Computed values

a short-circuited Pt(001)/BaTiO3(001)/Pt(001) capacitor with a tetragonal P4mm film (abrupt interfaces, fcc Pt metal strained to match a single-domain, TiO2-terminated film of 17 cation planes, biaxial film strain -2%) was studied in r2SCAN+rVV10 (remark: not checked against measurements; carriers spilled into the film in r2SCAN+rVV10, so barriers and fields reflect a pinned band edge, not the interface), where its normal component of the zero-field polarisation for the structure at the film's mid-thickness equals 39.4 μC/cm2. Within r2SCAN+rVV10, AlMeCl2 adsorbed on amorphous Al2O3 with 7.2 OH per nm² (adsorbed without dissociation, 0.90/nm²) (remark: one small patch, and a learned potential made the glass; the surface is metastable, as it has a lower form) is found to have a deformation energy of the substrate of 0.67 eV, an E(adsorbate in adsorbed geometry) − E(relaxed free adsorbate) of 0.59 eV, an interaction energy between the deformed adsorbate and the deformed surface of -3.74 eV and a non-local van der Waals contribution to the adsorption energy of -0.31 eV. the gas-phase dissociative ionization e⁻ + GeMe(NMe2) → Ge(NMe2)⁺ + CH3 + 2 e⁻ was studied in CCSD(T)//ωB97X-D3(BJ) (remark: not checked against measurements), where its thermodynamic threshold (T = 0 K) equals 9.16 eV. Within rev-vdW-DF2//r2SCAN+rVV10, the reaction Hf(NMe2)4 → C8H23HfN4* + H* (by C-H scission; Hf(NMe2)4 = tetrakis(dimethylamido)hafnium) at a full inhibitor layer of ethanol (bound by EtOH → C2H5O* + ½ H2; 5.9 per nm²) on bare Mo(110) (1.54 nm² cell) (remark: not checked against measurements) is found to have a reaction energy to the adsorbed products, relative to the separated reactants of 0.47 eV.